Calculated properties

Within r2SCAN+rVV10, butanethiol adsorbed on bare cubic TaN(100), distorted (1.54 nm² cell) (remark: a structure isn't fully relaxed; the ideal slab's distortion is peculiar to this cell) is found to have a change in the surface-normal dipole moment per cell on adsorption, positive if its positive end is on the vacuum side of 0.45 e Å, a work-function shift on adsorption of -0.54 eV, a zero-point vibrational energy correction to E_ads of 0.02 eV and an adsorption entropy from harmonic vibrational frequencies at 250 °C and 1 bar of -185 J/(mol K). Within r2SCAN+rVV10, the reaction Ru(dmbd)(CO)3 → Ru(dmbd)(CO)2* + CO (Ru(dmbd)(CO)3 = tricarbonyl(2,3-dimethylbutadiene)ruthenium) on amorphous HfO2 with 6.7 F per nm² (1.19 nm² cell) (remark: one patch of a glass that a learned potential made; the slab has a lower form) is found to have a net Bader charge of the reacting F atom at the TS of -0.79 e, a net Bader charge of the reacting Ru atom at the TS of 0.77 e and a net Bader charge of the reacting C atom at the TS of 1.04 e.